Sn2ZrHfSe8, isolated sheet by DFT (PBE) (remark: doubtful: it includes the strain energy of another functional's geometry) → enthalpy of mixing from the two-dimensional end members HfSnSe4 and ZrSnSe4 of the same structure type 0.054 meV atom⁻¹